{"formula": "ordered Cd0.25Zn0.75O", "sg": "C2/m", "case": "with the lattice vectors of MgZn3O4", "xc": "SevenNet-l3i5 (machine-learned potential)", "lowest ω_opt(Γ) (< 0 if imaginary) [cm-1]": 107.4}
{"formula": "Mo1 Nb1 W2", "sg": "Pm", "xc": "PET-MAD-S 1.6 (machine-learned potential)", "cell volume per atom [Å3/atom]": 16}
{"formula": "polar orthorhombic zirconium oxide", "case": "uniaxial strain ε = +1.6% along [001]", "xc": "GGA-PBE", "remark": "doubtful", "conduction-band effective mass [m0]": 1.32}
{"formula": "Fe", "sg": "I4/mmm", "xc": "WC+SOC", "net magnetization [μ_B/atom]": 0.0, "expt.": "Fe (bct, I4/mmm): saturation moment per atom = 2.2 μB (40 K, 0.8 nm film on MgO(001), Au capped, polarised neutron reflection)"}
{"formula": "hcp cobalt metal", "xc": "MEAM (force field)", "remark": "without LO-TO splitting", "highest phonon wavenumber at q = 0 (without LO–TO splitting) [cm-1]": 269}
{"formula": "Hf2 Na2 O5", "sg": "P4/mmm", "xc": "SevenNet-l3i5 (machine-learned potential)", "cell volume per atom [Å3/atom]": 14}
{"formula": "Al1 B1 N1 Sb1", "sg": "P-6m2", "xc": "PET-MAD-S 1.6+D3(BJ) (machine-learned potential)", "lowest ω_opt(Γ) (< 0 if imaginary) [cm-1]": -200.2}
{"formula": "ordered WS0.25Se1.75", "sg": "P3m1", "case": "biaxial ε∥ = +1.6%, (0001) plane", "xc": "GFN1-xTB (tight binding)", "theoretical electronic band gap [eV]": 0.9}
{"formula": "Nb1 Si8 Ti3", "sg": "Amm2", "xc": "SevenNet-0 (machine-learned potential)", "E_f [eV/atom]": -0.6}
{"formula": "ordered Ca0.5Sr0.5Hf0.5Zr0.5O3", "sg": "F-43m", "xc": "SevenNet-0 (machine-learned potential)", "cell volume per atom [Å3/atom]": 14}
{"formula": "C2 Mn1 Ni1 O6", "sg": "R-3", "xc": "GGA-PBE", "largest atomic spin magnetic moment [μ_B]": 4.467}
{"formula": "ordered Ga0.5Al0.5Sb", "sg": "Cm", "case": "uniaxial strain ε = +2.4% along [100]", "xc": "GGA-PBEsol", "harmonic mean of the directional hole effective masses [m0]": 0.088, "energy relative to the unstrained structure [meV per atom]": 4.453, "uniaxial stress (tension positive) [GPa]": 2.090}
{"formula": "Fe2 Mn1 Ni5 Pd4", "sg": "Pmm2", "case": "biaxial ε∥ = +2%, (001) plane", "xc": "r²SCAN", "net magnetization [μ_B/atom]": 1.3}
{"formula": "O13 Pb4 Sb2 Zr2", "sg": "Imm2", "xc": "GGA-PBE", "conduction-band effective mass [m0]": 0.37}
{"formula": "ordered Hf0.5Zr0.5GeO4", "sg": "C222", "xc": "GGA-PBEsol", "cell volume per atom [Å3/atom]": 13}
{"formula": "CoPb2TeO6", "sg": "Fm-3m", "xc": "HSE06", "remark": "not the ground state", "net magnetization [μ_B/atom]": 0.3}